Computed values

HSE12s gives Mg2YPd3 (space group P4/mmm) a density of states within about 0.4 eV of the Fermi level of 0.370 states/eV per atom.